Computed values

Calculations on ordered Cd0.25Zn0.75Se [R3m, #160] with r2SCAN meta-GGA yield a volume of 24.2 Å³ per atom. With PET-MAD-S 1.6 (machine-learned potential), we obtain for NaC2N2Br [C2/m, #12] a volume of 18.9 Å³ per atom. With HSE06 hybrid DFT, we obtain for In5N4P [R3m, #160] (at 5 GPa) a volume of 16.6 Å³ per atom. With HSE06 hybrid DFT, we obtain for TaAlB [Cmcm] a volume of 12.4 Å³ per atom.